{"formula": "Ti4GeSi7", "sg": "C2", "case": "-1.2% uniaxial strain along [001]", "xc": "PBE", "volume [Å³/atom]": 14.3}
{"formula": "BiAgSe2", "sg": "I4_1/amd", "xc": "PBEsol", "mass per unit volume [g/cc]": 8.227, "mean nearest-neighbour (NN) spacing [Å]": 2.834, "a [Å]": 5.770, "c-axis lattice parameter [Å]": 11.51, "shortest interatomic distance involving Bi [Å]": 2.886, "observed": "BiAgSe2 (room-temperature phase, hexagonal, P-3m1): density 7.94 g/cm³ (298 K, X-ray)"}